Simulation summary

PBEsol predicts that ZrTaO₄F (P222₁, orthorhombic) (remark: doubtful: two programs disagree under PBEsol) has a hole conductivity effective mass (directional harmonic mean) of 2.246 m_e.
r2SCAN+SOC predicts that WC-type tantalum(III) nitride (-0.75% biaxial strain in the (10-10) plane) has a density of states within about 0.2 eV of the Fermi energy of 0.025 states/eV per atom, a total energy per atom referenced to zero strain of 3.177 meV/atom and a direction-averaged in-plane stress σip (positive for tension) of -6.417 GPa.
PBEsol predicts that Zn₃AgAl₂ (Pm, monoclinic) has an average volume per atom of 15.4 Å³/atom.
MACE-MPA-0 (machine-learned potential) gives Nb3Ir (Pm-3n) (+1% biaxial strain in the (001) plane) (remark: without LO-TO splitting) a highest-frequency Γ mode without LO–TO splitting of 232 cm^-1.